Task: estimate the PBEsol result for ZnCdGaAl3O8 (R3m) (+1.5% biaxial strain in the (0001) plane).
Answer: electron effective mass 0.29 m_e

Q: What does PBE+D3 give for trigonal ordered Mg0.5Zn0.5O (No. 156) ((10-10) plane strained biaxially by +2%, remaining dimensions unchanged)?
A: The electron effective mass is 0.24 m_e.